Calculated properties

With PBEsol + a Boltzmann size-effect model, we obtain for C14 YOs2 [P63/mmc] ((0001) top surface, current along [11-20], single crystal with fully diffuse surfaces) (remark: not checked against measurements; its bulk resistivity comes from a calculation that missed its lab check; the phonons aren't converged; the lattice has imaginary phonons at 295 K in one or more functionals; the mean free path is too short for Boltzmann transport to be reliable) a thin-film resistivity at 295 K (5 nm thick) of 96.3 μΩ cm, a thin-film resistivity at 295 K (10 nm thick) of 91.2 μΩ cm and a thin-film resistivity at 295 K (20 nm thick) of 88.7 μΩ cm.
With RPBE + a Boltzmann size-effect model, we obtain for hexagonal TiRuP [P-62m] (single-crystalline, (11-20) top surface, I ∥ [0001], specularity parameter p = 0 at all surfaces) (remark: not checked against measurements; its bulk resistivity comes from a calculation that missed its lab check; the phonons aren't converged; the lattice has imaginary phonons at 295 K in one or more functionals; the mean free path is too short for Boltzmann transport to be reliable) a thin-film resistivity at 295 K (5 nm thick) of 202 μΩ cm, a thin-film resistivity at 295 K (10 nm thick) of 200 μΩ cm and a thin-film resistivity at 295 K (20 nm thick) of 199 μΩ cm.
Calculations on orthorhombic CaAg2 [Imma] (single-crystalline, specularity parameter p = 0, average over crystal orientations) with PBEsol + a Boltzmann size-effect model (remark: not checked against measurements; its bulk resistivity comes from a calculation that missed its lab check) yield a thin-film resistivity at 295 K (5 nm thick) of 22.0 μΩ cm, a thin-film resistivity at 295 K (10 nm thick) of 15.3 μΩ cm, a thin-film resistivity at 295 K (20 nm thick) of 11.5 μΩ cm and a thin-film resistivity at 295 K (50 nm thick) of 9.13 μΩ cm.